Relaxed structures from a DFT study of these cases:
- C on O's site with added H near the interface of amorphous HfO2 on amorphous In3GaZn2O8
- C on O's site near the interface of amorphous HfO2 on amorphous In3GaZn2O8

They can include metastable forms and reference structures, such as a clean host or a free molecule. Learned potentials proposed many of the starting structures, and made any amorphous part.

A periodic cell (CGa10Hf40In30O159Zn20, charge +2), relaxed in r2SCAN:
260
Lattice="11 0 0 0 11 0 0 0 26.6804" pbc="T T T"
O 4.369 5.709 0.339
In 1.739 9.224 0.272
O 5.09 10.964 0.495
Ga 0.834 4.059 0.723
O 3.492 8.235 0.736
In 9.629 1.806 0.925
O 10.485 5.345 0.863
Zn 5.067 1.833 1.072
O 0.438 7.725 1.12
O 6.996 5.27 1.413
Zn 6.915 7.363 1.422
O 7.416 9.637 1.479
O 8.867 7.318 1.583
In 9.633 9.364 1.778
O 0.578 2.589 1.881
O 1.95 5.04 1.945
O 0.719 10.164 1.901
In 1.865 0.926 2.018
In 4.867 9.496 1.974
In 3.664 6.491 2.112
Zn 7.229 0.379 2.325
In 8.883 5.222 2.3
O 9.25 0.376 2.431
O 3.574 2.125 2.412
Ga 0.755 6.425 2.421
O 6.417 2.255 2.465
Zn 5.899 4.111 2.465
O 9.15 3.168 2.735
O 5.398 7.592 2.75
O 3.14 10.389 2.961
Zn 3.017 3.772 3.246
O 2.126 7.285 3.367
O 4.579 5.019 3.503
O 10.518 5.838 3.64
O 5.776 10.682 3.566
In 1.567 9.218 3.739
Zn 4.252 0.86 3.842
Zn 7.73 2.454 3.896
O 10.3 9.073 3.891
In 10.984 3.372 3.953
O 0.746 1.251 4.209
O 7.9 5.612 4.209
In 9.968 0.137 4.448
In 5.78 6.613 4.649
In 9.244 7.356 4.587
O 1.845 3.922 4.75
O 8.011 0.696 4.842
O 7.308 8.095 4.885
In 6.655 9.938 5.335
O 3.566 1.336 5.539
O 7.012 3.115 5.602
O 9.765 3.613 5.653
Ga 8.072 4.647 5.818
O 3.883 7.018 5.775
O 1.904 9.431 5.836
In 2.626 5.336 6.038
In 1.578 1.069 6.178
O 6.343 5.531 6.339
O 10.609 0.132 6.496
O 10.038 7.788 6.467
Ga 3.387 8.564 6.638
O 4.846 9.734 6.575
In 7.709 1.465 6.801
Zn 5.434 3.632 6.771
Zn 0.2 9.255 6.832
Ga 4.352 0.488 6.979
O 7.572 10.396 7.172
O 1.022 5.593 7.336
O 3.713 4.239 7.419
O 5.684 1.614 7.474
O 8.826 5.204 7.53
In 10.692 3.982 7.557
O 0.82 2.231 7.894
Ga 9.286 6.978 7.876
O 2.822 0.392 7.99
Zn 6.366 6.163 8.111
O 8.94 2.272 8.235
O 2.922 8.214 8.472
In 10.324 0.708 8.622
O 6.201 4.028 8.636
O 7.692 7.533 8.575
O 0.358 9.803 8.741
Zn 1.526 6.729 8.775
In 7.109 9.504 8.965
Zn 2.238 2.099 9.192
O 10.552 7.14 9.315
Zn 5.772 1.938 9.418
In 8.115 3.949 9.384
In 4.191 4.592 9.447
In 2.337 10.014 9.565
O 10.201 4.378 9.745
O 5.431 6.274 9.813
O 8.97 10.196 9.77
O 4 2.559 9.914
O 6.269 0.143 10.062
Ga 10.311 8.902 10.127
O 2.675 6.073 10.253
In 4.11 7.681 10.539
O 1.999 0.74 10.669
O 7.272 2.542 10.701
O 10.223 1.258 10.785
Ga 9.846 6.093 10.8
O 6.173 8.712 10.801
O 8.136 5.369 10.996
In 8.208 0.713 11.143
O 1.605 3.26 11.102
O 3.738 9.624 11.142
O 0.865 9.112 11.202
In 6.973 6.941 11.444
O 9.169 7.888 11.35
In 10.596 3.232 11.507
Ga 5.451 10.36 11.606
Zn 0.577 0.189 11.843
In 3.286 2.019 11.888
In 2.026 5.085 12.014
O 3.935 4.142 12.15
O 10.914 5.515 12.182
Zn 6.349 2.989 12.287
O 5.298 1.274 12.443
O 4.974 6.904 12.533
O 7.402 10.512 12.673
O 8.259 2.139 13.219
C 9.106 3.102 13.169
In 0.95 8.529 13.176
In 8.861 8.944 13.167
O 10.446 10.342 13.231
Ga 4.781 5.251 13.31
O 2.212 0.984 13.459
O 2.019 6.599 13.544
O 5.03 10.039 13.631
O 6.259 4.234 13.688
O 7.406 7.548 13.715
O 1.072 3.861 13.946
Zn 5.583 8.195 13.914
O 9.14 4.028 14.033
O 10.335 7.571 14.047
Hf 6.339 0.509 14.288
Hf 0.023 5.645 14.343
Zn 3.238 10.507 14.346
O 2.188 8.845 14.82
Zn 9.92 0.289 14.943
Hf 1.216 2.082 14.876
O 5.062 1.944 15.1
O 4.176 5.308 15.07
O 8.1 0.085 15.312
Zn 8.044 6.677 15.349
Hf 3.019 6.987 15.429
O 10.316 2.221 15.472
O 0.68 0.066 15.629
Hf 5.737 3.872 15.714
O 4.806 8.021 15.657
O 9.647 5.626 15.815
O 1.325 5.973 15.984
O 7.419 2.63 16.209
O 5.882 10.823 16.219
O 2.496 2.489 16.271
O 6.853 5.398 16.334
O 3.175 10.764 16.327
Hf 9.194 3.689 16.4
Hf 1.474 9.734 16.805
Hf 4.39 1.224 16.939
O 7.644 7.923 16.9
Hf 5.796 8.906 17.183
Hf 7.774 0.784 17.259
O 4.759 3.375 17.377
O 2.556 7.813 17.367
O 10.82 8.23 17.365
O 0.098 3.992 17.523
O 9.507 10.631 17.62
Hf 0.809 6.529 17.887
Hf 1.966 3.304 18.009
O 8.589 4.564 18.126
O 9.21 2.028 18.157
Hf 7.064 5.965 18.309
Hf 9.031 8.743 18.283
O 5.993 1.237 18.366
O 5.347 7.37 18.417
O 4.515 9.873 18.524
O 7.239 9.967 18.479
O 1.32 10.624 18.576
O 3.356 1.874 18.71
O 2.21 5.132 18.793
O 0.859 2.075 19.136
Hf 10.459 0.507 19.253
Hf 10.002 3.627 19.403
O 5.985 4.824 19.377
O 8.344 7.138 19.418
Hf 5.266 2.997 19.493
O 10.678 5.825 19.487
Hf 3.681 8.119 19.461
O 1.509 7.642 19.714
O 10.021 9.419 19.948
Hf 5.913 10.683 20.039
Hf 2.501 0.65 20.146
O 6.847 2.441 20.524
O 4.528 1.001 20.741
O 9.788 1.903 20.662
O 8.684 4.487 20.669
Hf 1.519 5.703 20.743
O 3.626 6.538 20.705
O 2.714 9.668 20.754
O 5.085 9.003 20.915
O 0.603 0.142 21.032
O 0.459 3.943 21.017
Hf 9.284 6.315 21.132
O 4.272 3.667 21.154
Hf 0.692 9.039 21.209
O 7.372 10.621 21.342
O 2.275 1.898 21.739
O 0.109 6.933 21.86
Hf 7.521 3.474 22.023
Hf 0.266 2.092 22.108
O 8.031 7.58 22.062
Hf 4.418 5.462 22.269
O 6.422 5.177 22.392
O 2.258 5.583 22.593
Hf 3.9 9.101 22.628
Hf 4.154 2.121 22.673
Hf 8.217 9.492 22.655
O 1.958 8.523 22.821
O 10.233 9.348 22.778
O 8.87 5.316 23.039
O 4.194 0 23.114
O 6.206 2.329 23.232
O 8.96 2.564 23.24
O 4.803 7.339 23.284
O 4.052 4.014 23.647
O 0.594 0.639 23.718
O 0.467 3.223 23.799
Hf 7.275 6.562 23.812
Hf 1.37 6.846 23.881
O 7.283 8.618 24.247
O 8.636 10.886 24.219
Hf 9.752 4.172 24.533
O 3.221 1.797 24.556
Hf 7.544 1.655 24.658
Hf 10.511 10.209 24.699
O 6.144 0.154 24.898
O 10.94 5.873 24.896
O 3.746 9.162 24.858
O 5.771 5.764 24.995
O 2.814 6.277 25.084
O 0.593 8.465 25.245
Hf 4.134 0.086 25.269
Hf 1.19 1.85 25.271
O 8.039 3.489 25.422
O 8.428 6.234 25.466
Hf 3.867 4.282 25.62
Hf 4.51 7.35 25.613
Hf 7.283 9.872 26.086
O 10.857 0.516 26.195
O 10.601 3.076 26.164
O 9.289 9.117 26.209
O 5.298 3.104 26.339
O 2.17 3.475 26.271
Zn 6.762 4.627 26.301
Hf 10.041 7.079 26.358
O 2.397 0.281 26.504
O 6.07 8.252 26.544
O 7.946 0.936 26.598

A periodic cell (CGa10Hf40In30O159Zn20), relaxed in r2SCAN:
260
Lattice="11 0 0 0 11 0 0 0 26.6804" pbc="T T T"
In 1.732 9.248 0.243
O 4.362 5.742 0.312
O 5.08 -0.001 0.489
Ga 0.841 4.073 0.724
O 3.485 8.266 0.715
In 9.635 1.821 0.927
O 10.509 5.382 0.879
Zn 5.082 1.86 1.075
O 0.424 7.769 1.111
O 7.013 5.295 1.411
Zn 6.92 7.385 1.391
O 7.416 9.664 1.468
O 8.866 7.34 1.57
In 9.63 9.384 1.772
O 0.604 2.598 1.894
O 1.959 5.062 1.932
O 0.723 10.202 1.885
In 1.902 0.945 1.987
In 4.875 9.523 1.957
In 3.662 6.518 2.086
Zn 7.236 0.399 2.327
In 8.9 5.25 2.309
O 9.257 0.396 2.448
O 3.602 2.137 2.438
Zn 5.916 4.123 2.442
Ga 0.747 6.444 2.396
O 6.459 2.281 2.45
O 9.179 3.193 2.747
O 5.399 7.616 2.717
O 3.146 10.409 2.957
Zn 3.031 3.8 3.236
O 2.122 7.32 3.32
O 4.598 5.039 3.458
O 10.522 5.894 3.645
O 5.781 10.709 3.562
In 1.55 9.242 3.702
Zn 4.234 0.853 3.898
Zn 7.755 2.476 3.905
O 10.293 9.085 3.877
In 0.01 3.355 3.984
O 7.916 5.621 4.213
O 0.751 1.254 4.269
In 9.977 0.131 4.481
In 5.786 6.626 4.606
In 9.249 7.377 4.614
O 1.859 3.987 4.723
O 7.307 8.126 4.824
O 8.019 0.712 4.858
In 6.65 9.95 5.342
O 3.595 1.321 5.608
O 7.02 3.14 5.611
O 9.778 3.615 5.668
O 3.877 7.028 5.661
Ga 8.084 4.672 5.835
O 1.862 9.43 5.782
In 2.622 5.367 6.067
In 1.606 0.986 6.24
O 6.358 5.595 6.313
O 10.617 0.04 6.519
O 9.916 7.845 6.527
O 4.822 9.74 6.489
Ga 3.368 8.558 6.553
In 7.685 1.47 6.811
Zn 5.463 3.637 6.791
Zn 0.258 9.162 6.941
Ga 4.373 0.462 7.081
O 7.558 10.4 7.196
O 3.784 4.306 7.387
O 1.028 5.576 7.355
O 5.69 1.659 7.524
O 8.823 5.201 7.532
In 10.729 3.954 7.587
O 0.856 2.186 7.899
Ga 9.18 6.987 7.931
O 2.797 0.263 7.992
Zn 6.158 6.229 8.07
O 8.911 2.256 8.238
O 2.805 8.106 8.261
In 10.288 0.606 8.574
O 6.219 4.192 8.646
O 7.564 7.505 8.705
O 0.418 9.745 8.839
Zn 1.477 6.708 8.884
In 7.114 9.58 9.053
In 8.111 3.936 9.343
O 10.469 7.039 9.267
Zn 2.128 1.918 9.379
In 4.215 4.519 9.449
Zn 5.675 1.654 9.524
In 2.49 9.767 9.557
O 10.194 4.287 9.747
O 5.477 10.756 9.658
O 5.219 6.465 9.778
O 9.019 10.127 9.779
O 3.986 2.509 9.867
O 2.581 5.679 10.229
Ga 10.489 8.814 10.275
O 10.582 1.207 10.522
O 2.361 0.465 10.749
O 7.083 2.552 10.703
Ga 9.891 5.953 10.797
O 1.312 8.141 10.793
In 6.976 6.974 11.012
O 8.104 5.25 11.067
In 3.719 7.203 11.13
O 6.683 8.988 11.143
O 1.622 2.951 11.244
O 9.207 7.674 11.308
O 3.706 9.211 11.302
Ga 5.285 10.168 11.502
In 8.927 0.306 11.587
In 10.536 3.045 11.555
C 7.862 2.223 11.698
In 3.573 1.927 11.922
Zn 0.889 0.422 11.966
O 4.036 4.051 12.137
In 2.034 4.778 12.134
O 10.673 9.778 12.105
O 10.922 5.328 12.206
O 5.404 0.892 12.317
O 5.345 6.722 12.501
In 1.23 8.346 12.857
Zn 8.146 3.789 12.951
O 10.649 1.455 13.168
O 2.569 6.625 13.169
In 9.052 8.605 13.179
O 7.991 10.398 13.24
Ga 5.039 5.061 13.252
O 2.49 0.927 13.501
O 5.161 9.796 13.632
O 6.476 4.133 13.841
O 1.181 3.89 13.973
O 7.631 7.393 13.977
O 10.666 7.494 13.958
Zn 5.848 8.013 13.961
Hf 6.333 0.372 14.214
Zn 3.366 10.351 14.305
O 9.206 4.48 14.425
Hf 10.942 5.536 14.393
Hf 1.123 2.005 14.69
O 2.225 8.758 14.665
Zn 9.773 0.612 14.819
O 4.295 5.272 14.966
O 5.181 1.925 15.111
Hf 3.13 6.963 15.321
O 8.022 0.592 15.411
O 0.47 10.871 15.369
Zn 8.214 6.624 15.588
O 10.438 2.359 15.731
O 4.879 7.949 15.663
Hf 5.777 3.892 15.787
O 1.468 5.896 15.817
O 2.426 2.341 16.196
O 9.963 5.916 16.25
O 5.822 10.723 16.154
O 3.099 10.7 16.256
O 6.841 5.474 16.439
O 7.436 2.858 16.461
Hf 9.257 3.822 16.464
Hf 1.371 9.695 16.681
Hf 4.312 1.179 16.835
O 7.646 7.967 17
Hf 5.803 8.917 17.186
Hf 7.763 0.95 17.347
O 2.488 7.814 17.264
O 4.573 3.425 17.354
O 10.789 8.275 17.368
O 0.147 4.113 17.589
O 9.462 10.7 17.642
Hf 0.637 6.402 17.651
Hf 2.042 3.312 17.888
O 9.238 2.1 18.241
O 8.628 4.666 18.219
O 5.909 1.269 18.299
Hf 9.03 8.813 18.316
Hf 7.055 6.012 18.38
O 5.309 7.386 18.437
O 4.475 9.896 18.506
O 7.21 10.028 18.514
O 1.285 10.66 18.462
O 3.344 1.851 18.657
O 2.185 5.181 18.706
O 0.896 2.138 19.106
Hf 10.485 0.569 19.213
Hf 5.213 2.986 19.438
Hf 10.063 3.688 19.436
O 5.967 4.801 19.371
Hf 3.601 8.148 19.368
O 10.682 5.872 19.499
O 8.346 7.205 19.479
O 1.49 7.718 19.729
O 10.01 9.493 19.976
Hf 5.89 10.692 20.027
Hf 2.492 0.666 20.086
O 6.824 2.423 20.473
Hf 1.533 5.777 20.633
O 3.626 6.574 20.649
O 4.512 1.042 20.712
O 9.823 1.944 20.691
O 8.717 4.507 20.727
O 2.715 9.705 20.726
O 5.077 9.031 20.896
O 0.628 0.182 20.993
O 0.491 3.991 21.033
O 4.269 3.683 21.129
Hf 9.298 6.354 21.135
Hf 0.698 9.071 21.179
O 7.32 10.659 21.377
O 2.292 1.918 21.708
O 0.107 6.979 21.869
Hf 7.484 3.469 21.965
Hf 0.309 2.137 22.077
O 8.024 7.614 22.074
Hf 4.405 5.489 22.208
O 6.419 5.193 22.371
O 2.264 5.631 22.528
Hf 4.146 2.144 22.641
Hf 3.904 9.127 22.585
Hf 8.207 9.527 22.65
O 1.962 8.561 22.811
O 10.225 9.392 22.777
O 4.197 0.025 23.096
O 8.874 5.383 23.073
O 6.19 2.35 23.226
O 8.907 2.612 23.245
O 4.804 7.362 23.262
O 4.042 4.049 23.614
O 0.607 0.665 23.709
O 0.444 3.245 23.802
Hf 7.271 6.587 23.794
Hf 1.359 6.861 23.818
O 7.282 8.65 24.25
O 8.627 10.921 24.224
O 3.216 1.827 24.538
Hf 9.734 4.202 24.522
Hf 7.534 1.699 24.653
Hf 10.511 10.239 24.675
O 3.748 9.194 24.844
O 6.14 0.186 24.897
O 10.941 5.899 24.89
O 5.767 5.786 24.982
O 2.812 6.301 25.043
Hf 4.134 0.115 25.246
O 0.587 8.493 25.226
Hf 1.183 1.882 25.258
O 8.047 3.51 25.459
O 8.412 6.271 25.483
Hf 3.868 4.312 25.586
Hf 4.501 7.378 25.58
Hf 7.287 9.901 26.07
O 10.857 0.55 26.184
O 10.605 3.111 26.178
O 9.293 9.148 26.203
O 5.294 3.137 26.338
O 2.177 3.501 26.262
Zn 6.763 4.672 26.292
Hf 10.043 7.107 26.339
O 2.399 0.311 26.496
O 6.058 8.286 26.533
O 7.948 0.96 26.6

A periodic cell (CGa10Hf40In30O159Zn20, charge -1, net moment 1 μB), relaxed in r2SCAN:
260
Lattice="11 0 0 0 11 0 0 0 26.6804" pbc="T T T"
O 4.352 5.745 0.312
In 1.727 9.261 0.258
O 5.072 0.003 0.494
Ga 0.834 4.088 0.723
O 3.481 8.272 0.712
In 9.617 1.837 0.932
O 10.494 5.388 0.866
Zn 5.073 1.865 1.093
O 0.418 7.774 1.106
O 6.998 5.303 1.412
Zn 6.907 7.391 1.399
O 7.402 9.672 1.473
O 8.855 7.35 1.556
In 9.62 9.389 1.777
O 0.593 2.613 1.886
O 1.945 5.069 1.937
O 0.712 10.205 1.891
In 1.877 0.954 2.035
In 4.861 9.531 1.97
In 3.655 6.518 2.088
In 8.886 5.264 2.307
Zn 7.23 0.395 2.366
O 9.248 0.402 2.447
Ga 0.739 6.459 2.398
O 3.59 2.143 2.453
O 6.451 2.278 2.465
Zn 5.93 4.124 2.471
O 9.158 3.2 2.71
O 5.386 7.623 2.718
O 3.134 10.41 2.964
Zn 3.033 3.81 3.261
O 2.119 7.331 3.306
O 4.591 5.045 3.451
O 10.505 5.913 3.633
O 5.769 10.706 3.576
In 1.538 9.242 3.72
Zn 4.231 0.855 3.909
Zn 7.77 2.484 3.918
O 10.274 9.083 3.872
In 0.006 3.376 3.953
O 0.744 1.26 4.235
O 7.88 5.639 4.195
In 9.964 0.133 4.478
In 5.752 6.637 4.621
In 9.222 7.382 4.622
O 1.847 3.998 4.733
O 7.278 8.134 4.838
O 8.008 0.714 4.87
In 6.636 9.959 5.368
O 3.575 1.291 5.613
O 6.992 3.142 5.599
O 9.751 3.673 5.579
O 3.84 7.011 5.668
Ga 8.043 4.685 5.824
O 1.851 9.38 5.79
In 2.579 5.364 6.119
In 1.589 1.026 6.221
O 6.309 5.576 6.303
O 10.642 0.018 6.483
O 9.881 7.855 6.527
O 4.804 9.718 6.499
Ga 3.353 8.535 6.58
In 7.635 1.49 6.832
Zn 5.434 3.62 6.809
Zn 0.255 9.135 6.942
Ga 4.328 0.426 7.111
O 7.54 10.421 7.221
O 3.754 4.291 7.403
O 0.986 5.598 7.394
O 5.636 1.643 7.497
In 10.66 3.958 7.529
O 8.777 5.215 7.492
O 0.885 2.242 7.833
Ga 9.133 6.98 7.923
O 2.727 0.237 7.98
O 9.057 2.338 8.023
Zn 6.198 6.166 8.091
O 2.787 8.101 8.289
In 10.249 0.59 8.504
O 6.208 4.187 8.659
O 7.518 7.532 8.68
O 0.352 9.735 8.831
Zn 1.417 6.725 8.957
In 7.008 9.593 9.054
Zn 2.105 1.871 9.331
O 10.386 7.079 9.277
In 8.053 3.72 9.436
Zn 5.628 1.573 9.54
In 4.196 4.491 9.46
In 2.44 9.754 9.579
O 5.225 10.644 9.581
O 10.181 4.357 9.658
O 3.952 2.477 9.85
O 5.21 6.427 9.789
O 8.923 10.178 9.802
O 7.348 1.931 10.23
O 2.587 5.686 10.257
Ga 10.408 8.861 10.287
O 10.643 1.222 10.384
O 1.25 8.112 10.742
O 2.312 0.457 10.767
Ga 9.837 5.989 10.794
O 8.095 5.227 10.97
In 6.986 6.957 10.978
In 3.766 7.2 11.125
O 6.501 8.939 11.074
O 1.646 2.988 11.245
In 8.57 0.656 11.34
In 10.582 3.151 11.306
O 9.115 7.714 11.327
O 3.571 9.187 11.434
Ga 5.165 10.164 11.48
Zn 0.728 0.444 11.878
In 3.517 1.929 11.905
O 4.032 4.053 12.143
O 10.717 9.759 12.115
In 2.025 4.811 12.164
O 10.941 5.453 12.194
O 5.345 0.89 12.274
O 5.396 6.707 12.523
C 9.396 2.077 12.732
In 1.239 8.352 12.822
O 7.762 10.485 12.986
In 9.029 8.806 13.124
Ga 5.099 5.027 13.227
O 2.585 6.645 13.196
O 10.55 1.385 13.354
O 2.414 0.992 13.515
Zn 8.225 3.377 13.481
O 5.08 9.828 13.673
O 6.506 4.054 13.826
Zn 5.839 8.058 13.94
O 1.122 3.942 13.988
O 10.631 7.585 13.968
O 7.664 7.634 14.073
Hf 6.319 0.352 14.177
Zn 3.285 10.405 14.301
Hf 10.932 5.651 14.408
O 9.162 4.713 14.572
Hf 1.121 2.078 14.732
O 2.218 8.763 14.688
O 4.352 5.27 14.95
Zn 9.826 0.546 15.091
O 5.175 1.938 15.114
Hf 3.155 6.973 15.3
O 8.036 0.379 15.413
O 0.567 10.938 15.453
Zn 8.252 6.644 15.551
O 4.901 7.946 15.673
O 10.403 2.406 15.761
Hf 5.792 3.891 15.787
O 1.49 5.941 15.832
O 2.431 2.4 16.219
O 5.831 10.756 16.192
O 3.133 10.724 16.279
O 7.491 2.811 16.388
O 6.913 5.443 16.438
O 10.017 6.009 16.366
Hf 9.267 3.898 16.518
Hf 1.43 9.694 16.722
Hf 4.345 1.197 16.846
O 7.646 7.947 17.042
Hf 5.817 8.929 17.182
Hf 7.766 0.931 17.329
O 2.54 7.834 17.303
O 4.63 3.426 17.368
O 10.837 8.32 17.407
O 0.15 4.114 17.63
O 9.492 10.701 17.635
Hf 0.658 6.434 17.68
Hf 2.038 3.318 17.93
O 5.939 1.284 18.321
O 9.228 2.077 18.288
O 8.614 4.647 18.277
Hf 9.047 8.814 18.317
Hf 7.063 6.039 18.376
O 5.324 7.397 18.445
O 4.496 9.901 18.526
O 7.236 10.038 18.519
O 1.314 10.657 18.504
O 3.36 1.87 18.675
O 2.206 5.183 18.731
O 0.899 2.126 19.128
Hf 10.488 0.562 19.238
O 5.97 4.831 19.377
Hf 3.609 8.149 19.363
Hf 5.236 3.007 19.453
Hf 10.066 3.671 19.47
O 10.692 5.872 19.523
O 8.366 7.205 19.49
O 1.49 7.718 19.739
O 10.01 9.503 19.989
Hf 5.909 10.699 20.033
Hf 2.511 0.664 20.093
O 6.837 2.46 20.5
Hf 1.538 5.778 20.649
O 4.532 1.046 20.724
O 9.841 1.932 20.726
O 3.631 6.589 20.662
O 2.735 9.699 20.735
O 8.746 4.501 20.768
O 5.106 9.044 20.919
O 0.648 0.176 21.014
O 0.514 3.984 21.044
O 4.272 3.695 21.137
Hf 9.305 6.358 21.149
Hf 0.71 9.075 21.189
O 7.347 10.682 21.374
O 2.308 1.919 21.714
O 0.11 6.984 21.887
Hf 7.487 3.494 22
Hf 0.332 2.133 22.097
O 8.031 7.623 22.082
Hf 4.405 5.5 22.217
O 6.416 5.214 22.376
O 2.267 5.641 22.541
Hf 4.155 2.151 22.65
Hf 3.915 9.135 22.589
Hf 8.217 9.539 22.65
O 1.968 8.568 22.817
O 10.232 9.399 22.785
O 4.197 0.034 23.104
O 8.861 5.388 23.093
O 6.19 2.364 23.244
O 8.907 2.621 23.268
O 4.811 7.369 23.273
O 4.042 4.056 23.619
O 0.618 0.67 23.724
O 0.449 3.249 23.811
Hf 7.262 6.606 23.805
Hf 1.356 6.875 23.829
O 7.28 8.669 24.247
O 8.63 10.934 24.222
O 3.22 1.838 24.546
Hf 9.736 4.203 24.533
Hf 7.534 1.705 24.667
Hf 10.508 10.248 24.686
O 3.75 9.201 24.846
O 6.137 0.193 24.901
O 10.933 5.909 24.889
O 5.761 5.786 24.987
O 2.807 6.308 25.047
O 0.585 8.503 25.229
Hf 4.13 0.122 25.256
Hf 1.186 1.882 25.28
O 8.048 3.518 25.476
O 8.399 6.292 25.489
Hf 3.869 4.313 25.59
Hf 4.494 7.384 25.588
Hf 7.279 9.909 26.078
O 10.848 0.557 26.194
O 10.604 3.113 26.179
O 9.286 9.16 26.202
O 5.288 3.133 26.343
O 2.173 3.514 26.264
Zn 6.754 4.675 26.3
Hf 10.034 7.117 26.341
O 2.392 0.321 26.497
O 6.059 8.285 26.526
O 7.944 0.962 26.599
